Computed values

We ran mTASK on Mg2GeO4 (space group I4/mmm) (at 16 GPa) and found that its electron effective mass is 0.38 m₀.
We ran HSE06+D3 on C5H8Se3 (space group C2/c) and found that its electron effective mass is 2.24 m₀.